Computed values

| Formula | Space group | System | Theory | Surface energy σ [J/m²] |
|---|---|---|---|---|
| Zr4Ni4GaGe2As | I-42m | (100) surface, no spin | DFT (r2SCAN) | 2.01 |